DFT results

Q: What does HSE06@PBE give for the (11-20) surface of CdZnO2 (P3m1) (6.9 Å film)?
A: The conduction band minimum below the vacuum level is 4.91 eV.

Q: What does DFT (PBE) give for HfTiBN (R3m, no. 160)?
A: The lattice parameter a is 3.192 Å and the c is 15.92 Å.

Q: What does DFT (PBE) give for Cd substituting for In (next to 2 As and 2 Sb) in In4AsSb3 (Amm2) (6.25% Cd)?
A: The calculated HOMO-LUMO gap is 0.000 eV.

Task: estimate the revTPSS result for a neutral Y monovacancy (site 1 of 2) in Sc2Y3AlN6 (P2/m, no. 10) (24-atom cell) (remark: doubtful: the moment doesn't fit the electron count, so bands are partly filled on this k-mesh).
Answer: calculated maximum bandgap in the neighbourhood of the Fermi energy 0.485 eV and calculated HOMO-LUMO gap 0.000 eV

Q: What does DFT (PBE) give for Hf replacing La in La3Al (Pm-3m, no. 221) (1 in 24)?
A: The density of states within about 0.4 eV of the Fermi energy is 1.023 states/eV per atom.

Q: What does DFT (PBEsol) give for the (001) surface of Li2HOI (Pnma) (6.5 Å film)?
A: The conduction band minimum below the vacuum level is 2.01 eV.

Task: estimate the AM05 result for HfVO4 (Pc) (remark: doubtful: it includes the strain energy of another functional's geometry).
Answer: ΔE_f -2.85 eV per atom

Q: What does r2SCAN meta-GGA give for Ba4Zr2HfPbO12 (I4/mmm, no. 139)?
A: The ΔE_f is -3.19 eV per atom.

Task: estimate the HSE06@PBE result for the ordered Ga0.75Al0.25N(010) surface (Cm, no. 8) (7.9 Å film).
Answer: conduction band minimum below the vacuum level 3.21 eV

Q: What does r2SCAN meta-GGA give for Sb replacing Se (site 6 of 6) in SnPt3S2Se6 (P3m1, no. 156) (1 in 24) (remark: doubtful: it includes the strain energy of another functional's geometry)?
A: The ΔE_sub is 0.48 eV.

Task: estimate the r2SCAN meta-GGA result for the (11-20) surface of BAlSb2 (R3m) (8.1 Å film).
Answer: conduction band minimum below the vacuum level 4.35 eV

Task: estimate the DFT (PBE) result for the Hf3Ge2(100) surface (P4/mbm, no. 127) (3.5 Å film) (remark: doubtful: it includes the strain energy of another functional's geometry).
Answer: surface formation energy 2.20 J/m2

Task: estimate the r2SCAN meta-GGA result for Ge substituting for Al in Zr2AlN (P63/mmc) (25% Ge).
Answer: density of states within about 0.4 eV of the Fermi energy 0.376 states/eV per atom

Q: What does HSE06 hybrid DFT give for the LiSbTe2(11-20) surface (R-3m, no. 166) (4.3 Å film)?
A: The ionization potential (IP) is 4.93 eV.

Q: What does DFT (PBE) give for the rutile RhO2(001) surface (7.8 Å film)?
A: The density of states within about 0.2 eV of the Fermi energy is 0.904 states/eV per atom.

As measured, Ge (Fd-3m) has a vacancy formation energy of 192.9 kJ/mol, or 1.999 eV.
Q: What does DFT (PBE) give for the neutral vacancy in simple cubic Ge (32-atom cell, from the pure elements) (remark: doubtful: it includes the strain energy of another functional's geometry)?
A: The E_form is 0.44 eV.